{"formula": "HfZr2N4(201)", "sg": "#62", "xc": "r2SCAN+rVV10", "remark": "may be polar", "surface energy [J/m2]": 2.25}
{"formula": "LaY5Cu4(110)", "sg": "#123", "xc": "r2SCAN", "surface energy [J/m2]": 1.07}